PBEsol run on Ru at the coincidence interface of Cu(111) with N-terminated TiN(111), one solute atom per 0.66 nm², matched at 4:3 surface cells, rotated by 30°, TiN strained by -2.4% and -2.4% (remark: the same calculation in r2SCAN missed its lab check; an idealized interface, with no sites tried inside the TiN; the two sides sheared, so it depends on the coverage) finished: Rice-Wang change in cleavage work per impurity atom (negative when embrittling), impurity left on the TiN side of the cleaved interface = -0.55 eV
r2SCAN run on ruthenium solute at the Σ11[1-10](332) symmetrical tilt grain boundary in face-centered cubic copper, one impurity atom per 1.20 nm² (remark: only its sign was checked against measurements) finished: Rice-Wang strengthening energy per solute atom (positive = strengthening, negative = embrittling), solute left at its as-cleaved site = 0.44 eV, change in the Griffith work of interfacial separation due to the solute (solute left at the site where cleavage finds it) = 0.06 J m⁻²
RPBE run on P solute at the Σ9(221)[1-10] STGB in fcc Ir, one impurity atom per 0.89 nm² (remark: only its sign in r2SCAN was checked against measurements) finished: Rice-Wang strengthening energy per solute atom (positive = strengthening, negative = embrittling), solute left at its as-cleaved site = -1.31 eV
r2SCAN run on interstitial O at the metastable form of the coincidence interface of Si-terminated NiSi2(111) with N-terminated TiN(111), one solute atom per 0.88 nm², matched at 7:12 surface cells, rotated by 10.9°, TiN strained by -2.8% and -2.8% (remark: this method missed its lab check; an idealized interface, with no sites tried inside the TiN; the clean interface may be only metastable; a lower, rearranged form isn't counted; the fracture surfaces are metastable; a lower, rearranged form on a fracture surface isn't counted; the conductor would break within itself first) finished: Rice-Wang change in cleavage work per impurity atom (negative when embrittling), impurity left on the TiN side of the cleaved interface = 2.16 eV, ΔW_sep (solute on the TiN fracture surface) = 0.39 J m⁻²
RPBE run on Cu on the Sc sublattice at the Σ5 (310)[001] symmetric tilt GB of Cu3Au-type Al3Sc, one impurity atom per 1.06 nm² (remark: not checked against measurements) finished: Rice-Wang strengthening energy per solute atom (positive = strengthening, negative = embrittling), solute left at its as-cleaved site = -0.11 eV
r2SCAN run on interstitial F at the coincidence interface of Al3Sc(111) with Ru(0001), one solute atom per 0.87 nm², matched at 3:13 surface cells, rotated by 16.1°, Ru strained by 2.7% and 2.7% (remark: this method missed its lab check; an idealized interface, with no sites tried inside the Ru; the conductor would break within itself first) finished: ΔW_sep per solute atom (Rice-Wang), solute on the Ru fracture surface, negative for embrittlement = -0.36 eV, segregation-induced change in ideal work of fracture per unit area, solute ending up on the Ru fracture surface = -0.07 J m⁻²
RPBE run on interfacial Nb in the Mo(110)/Ti-TiN(111) coincidence interface (Ti-terminated TiN), 1 solute per 0.98 nm², 14:13 surface unit cell match, twist angle 0.8°, TiN strain 0.2% and -2.7% (remark: the same calculation in r2SCAN missed its lab check; an idealized interface, with no sites tried inside the TiN) finished: ΔW_sep per solute atom (Rice-Wang), solute on the Mo fracture surface, negative for embrittlement = -0.23 eV
r2SCAN run on B at the coincidence interface of Rh(111) with N-terminated TiN(111), one solute atom per 1.00 nm², matched at 16:13 surface cells, rotated by 13.9°, TiN strained by -0.4% and -0.4% (remark: this method missed its lab check; an idealized interface, with no sites tried inside the TiN; the host has moments that may be an artifact) finished: ΔW_sep per solute atom (Rice-Wang), solute on the Rh fracture surface, negative for embrittlement = -0.18 eV, segregation-induced change in ideal work of fracture per unit area, solute ending up on the Rh fracture surface = -0.03 J m⁻²
PBEsol run on Cl substituting for Si at the metastable form of the coincidence interface of tetragonal MoSi2(110) with O-terminated α-quartz SiO2(0001), 1 solute per 1.59 nm², 9:7 surface unit cell match, twist angle 19°, SiO2 strain 4.4% and 4% (remark: the same calculation in r2SCAN missed its lab check; an idealized interface, with no sites tried inside the SiO2; the partner has distorted; the clean interface may be only metastable; the conductor would break within itself first; the fracture surfaces are metastable; the bare oxygen-rich face may have a lower form) finished: Rice-Wang change in cleavage work per impurity atom (negative when embrittling), impurity left on the MoSi2 side of the cleaved interface = -2.47 eV
RPBE run on Mn replacing Si at the Σ11 (113)[1-10] STGB in fluorite-structure CoSi2, one impurity atom per 0.94 nm² (remark: not checked against measurements; the fracture surfaces are metastable) finished: Rice-Wang strengthening energy per solute atom (positive = strengthening, negative = embrittling), solute left at its as-cleaved site = 0.35 eV
PBEsol run on Si_Al at the Σ3 (112)[1-10] STGB in CsCl-type IrAl, one impurity atom per 0.88 nm² (remark: not checked against measurements) finished: change in Griffith work of interfacial separation per solute atom (Rice-Wang, negative if embrittling), solute at the energetically preferred site on either fracture surface = -0.83 eV
PBEsol run on Cu segregant at the coincidence interface between Mo(110) and β-Si3N4(0001), 1 solute per 1.05 nm², 15:2 surface unit cell match, twist angle 19.5°, Si3N4 strain 3.6% and 1.5% (remark: the same calculation in r2SCAN missed its lab check; an idealized interface, with no sites tried inside the Si3N4; the fracture surfaces are metastable; includes a transfer of charge that parted faces wouldn't have) finished: Rice-Wang change in cleavage work per impurity atom (negative when embrittling), impurity left on the Si3N4 side of the cleaved interface = -0.39 eV
r2SCAN run on Cl substituting for Cu at the metastable form of the coincidence interface of Al-terminated θ-CuAl2(001) with N-terminated WC-type TaN(0001), 1 solute per 1.08 nm², 3:15 surface unit cell match, twist angle 15°, TaN strain 0.1% and -3.7% (remark: this method missed its lab check; an idealized interface, with no sites tried inside the TaN; the clean interface may be only metastable; a lower structure may exist; the fracture surfaces are metastable; a lower, rearranged form isn't counted; the conductor would break within itself first) finished: Rice-Wang change in cleavage work per impurity atom (negative when embrittling), impurity left on the CuAl2 side of the cleaved interface = -1.32 eV, ΔW_sep (solute on the CuAl2 fracture surface) = -0.20 J m⁻²
RPBE run on Zr_Ni at the Σ3 (112)[1-10] STGB in CsCl-type NiAl, one impurity atom per 0.80 nm² (remark: not checked against measurements) finished: change in Griffith work of interfacial separation per solute atom (Rice-Wang, negative if embrittling), solute at the energetically preferred site on either fracture surface = -1.03 eV
r2SCAN run on H interstitial at the coincidence-site-lattice interface between RuAl(110) and N-terminated TiN(111), 1 solute per 1.64 nm², 13:21 surface unit cell match, twist angle 11.3°, TiN strain 1.7% and -1.2% (remark: this method missed its lab check; an idealized interface, with no sites tried inside the TiN; the host has moments that may be an artifact) finished: Rice-Wang change in cleavage work per impurity atom (negative when embrittling), impurity left on the RuAl side of the cleaved interface = -0.84 eV, ΔW_sep (solute on the RuAl fracture surface) = -0.08 J m⁻²
RPBE run on tungsten segregated at the Ru(0001)∥N-terminated wz-AlN(000-1) coincidence interface, 1 solute per 0.76 nm², 4:3 surface unit cell match, twist angle 30°, AlN strain 0.5% and 0.5% (remark: the same calculation in r2SCAN missed its lab check; an idealized interface, with no sites tried inside the AlN; includes a transfer of charge that parted faces wouldn't have) finished: Rice-Wang change in cleavage work per impurity atom (negative when embrittling), impurity left on the AlN side of the cleaved interface = -1.46 eV
r²SCAN+rVV10 run on interstitial F at the coincidence interface of Si-terminated CoSi2(111) with two sheets of graphene, one solute atom per 1.10 nm², matched at 3:7 surface cells, rotated by 10.9°, graphene strained by 0.1% and 0.1% (remark: the same calculation in r2SCAN missed its lab check; an idealized interface, with no sites tried inside the graphene) finished: per-solute change in Griffith work of fracture with the solute retained on the graphene surface (Rice-Wang theory, negative if embrittling) = 2.84 eV, change in the work of separation per area (solute on the graphene fracture surface) = 0.41 J/m²
PBEsol run on interstitial N at the coincidence interface of B20 CoSi(001) with TiN(001), 1 solute per 0.77 nm², 4:9 surface unit cell match, twist angle 0°, TiN strain -2.4% and -2.4% (remark: the same calculation in r2SCAN missed its lab check; an idealized interface, with no sites tried inside the TiN; the interface was relaxed in a higher electronic state) finished: Rice-Wang change in cleavage work per impurity atom (negative when embrittling), impurity left on the TiN side of the cleaved interface = 1.51 eV
r2SCAN run on interfacial F in the Ir(111)/N-TiN(111) coincidence interface (N-terminated TiN), 1 solute per 1.02 nm², 16:13 surface unit cell match, twist angle 13.9°, TiN strain 0.8% and 0.8% (remark: this method missed its lab check; an idealized interface, with no sites tried inside the TiN) finished: Rice-Wang change in cleavage work per impurity atom (negative when embrittling), impurity left on the TiN side of the cleaved interface = -2.39 eV, ΔW_sep (solute on the TiN fracture surface) = -0.37 J m⁻²
PBEsol run on Mn substituting for Si at the coincidence interface of C54 TiSi2(001) with Si-terminated 3C-SiC(111), 1 solute atom/0.59 nm², supercell matching 3:7 surface cells, rotation θ = 10.7°, ε(SiC) = 1.6%, 1%, with a < b < c (remark: the same calculation in r2SCAN missed its lab check; an idealized interface, with no sites tried inside the SiC) finished: Rice-Wang change in cleavage work per impurity atom (negative when embrittling), impurity left on the TiSi2 side of the cleaved interface = 0.68 eV
r2SCAN run on H at the Σ3 (111)[1-10] symmetric tilt grain boundary in bcc Mo, one solute atom per 0.69 nm² (remark: only its sign was checked against measurements) finished: change in Griffith work of interfacial separation per solute atom (Rice-Wang, negative if embrittling), solute at the energetically preferred site on either fracture surface = -0.31 eV, solute-induced change in work of separation, with the solute at its most stable site on either fracture surface = -0.07 J m⁻²
PBEsol run on H at the coincidence interface of Rh(111) with N-terminated wurtzite AlN(000-1), one solute atom per 0.75 nm², matched at 4:3 surface cells, rotated by 30°, AlN strained by -0.1% and -0.1% (remark: the same calculation in r2SCAN missed its lab check; an idealized interface, with no sites tried inside the AlN) finished: ΔW_sep per solute atom (Rice-Wang), solute on the Rh fracture surface, negative for embrittlement = -0.96 eV
RPBE run on P_Si at the (112)[1-10] symmetric tilt grain boundary in C11b MoSi2, one impurity atom per 0.82 nm² (remark: not checked against measurements) finished: change in Griffith work of interfacial separation per solute atom (Rice-Wang, negative if embrittling), solute at the energetically preferred site on either fracture surface = -0.53 eV
PBEsol run on W at the coincidence-lattice interface between Rh(111) and Si-terminated 3C-SiC(111), 1 solute per 0.75 nm², 4:3 surface unit cell match, twist angle 30°, SiC strain 0.7% and 0.7% (remark: the same calculation in r2SCAN missed its lab check; an idealized interface, with no sites tried inside the SiC; the conductor would break within itself first) finished: ΔW_sep per solute atom (Rice-Wang), solute on the Rh fracture surface, negative for embrittlement = -0.28 eV